[DD-PBE0 on HSE06 geometries] wurtzite aluminium nitride (space group P63mc, #186), vacancy-gallium pair (Va_Al–Ga_Al), charge -1, spin 1, about C1 symmetry, nucleus: Al with 4 N at 1.86 to 1.89 Å, 3.8 Å from the atom with the most spin, mean of 2 alike: ²⁷Al C_Q = 3.01 MHz, site spin magnetisation (Voronoi-cell integration) = 0.001 electrons